First-principles data

Compound, Symmetry, System, Theory, Energy of formation [eV/atom], measured
NiP3, Im-3, -, r²SCAN, -0.33, "formation enthalpy = -48 kcal/mol, or -0.52 eV/atom (298 K)"
Eu2PI, R-3m, -, PBE, -1.46, -
rhombohedral CsRbBr2, R-3m, -, r2SCAN+rVV10, -2.00, -
orthorhombic CrPdAu3, Cmcm, -, r²SCAN, -0.11, -
rhombohedral CsAg2GaF6, R3, -, r2SCAN+rVV10, -2.28, -
orthorhombic NaPrMn2O6, Cmmm, -, r²SCAN, -2.44, -
tetragonal Rb2Mn2OSe2, I4/mmm, -, r²SCAN, -1.34, -
orthorhombic WNiSi, Cmcm, -, PBE, -0.40, -
orthorhombic Ca2OsC, Immm, -, r2SCAN+rVV10, 0.06, -
hexagonal HfZrN2, P63/mmc, non-spin-polarized, r²SCAN, -1.97, -
monoclinic ZnCo3Fe8O16, Pm, -, r2SCAN+U, -1.61, -
orthorhombic AlSeBr, Pnnm, -, HSE06+D3, -1.08, -
CsTaCl6, R-3, -, rev-vdW-DF2, -1.76, "CsTaCl6 (phase not stated): formation enthalpy = -1.8267 eV/atom (single crystal, 298 K)"
monoclinic Ba2CuO2Cl2, P21/m, -, r2SCAN+rVV10, -2.33, -
Hf3GeO7, R3m, -, HSE06, -3.05, -
monoclinic silver bismuth selenide, P21/m, -, r2SCAN+rVV10, -0.28, "AgBiSe2 (P-3m1): formation enthalpy = -94.1 kJ/mol (298 K, EMF)"
hexagonal Li7BaCd2, P6/mmm, -, r²SCAN, -0.12, -
MgPt(CN)2, I4/mmm, -, r²SCAN, -0.08, -
rhombohedral Rb2K2Au9, R-3m, -, r²SCAN, -0.30, -
trigonal NaCdMoF6, P321, -, r2SCAN+U, -2.76, -
GdSeF, P4/nmm, -, r²SCAN, -3.16, -
tetragonal Tl2PbTeBr2, I4/mmm, -, r²SCAN, -0.79, -
monoclinic CdVI4, Cm, -, PBEsol, -0.46, -
TlMoF4, P4/mmm, -, r2SCAN+U, -2.47, -
tetragonal Nb2Os, I4/mmm, -, r²SCAN, -0.23, -
monoclinic Hg3PtO2Br2, C2/c, -, r2SCAN+D4, -0.40, -
tetragonal Li2MgTiO4, I-4m2, -, PBE, -2.62, -
triclinic Si2H4O(OH)Cl, P1, -, r2SCAN+D4, -0.98, -
triclinic Li3Co2(PO4)(P2O7), P1, -, r2SCAN+U, -2.32, -
Hf9VIr3Si, P63/mmc, -, r²SCAN, -0.58, -
tetragonal Rb5CuO2S, P4/mmm, -, r2SCAN+rVV10, -1.18, -
cubic Li2ZnGe, F-43m, -, r²SCAN, -0.36, -